With revM11, we obtain for monoclinic magnesium cadmium mercury sulfide (MgCdHg₄S₆) in Cm, no. 8 (+1.6% uniaxial strain along [100]) a calculated E_gap of 5.9 eV.